[PBEsol] tetragonal Mn3Al2Zr (P4/mmm) (remark: doubtful: it relaxed to a cell whose proportions differ from the given one's by over 8%): incompressibility = 140 GPa
[PBEsol] orthorhombic CdSO4 (cadmium sulphate) (Cmcm): incompressibility = 60 GPa
[MACE-MPA-0 (machine-learned potential)] trigonal Sc2O2Se (P-3m1): incompressibility = 125 GPa
[HSE06] rhombohedral Ni3IrZr2 (R-3m): incompressibility = 200 GPa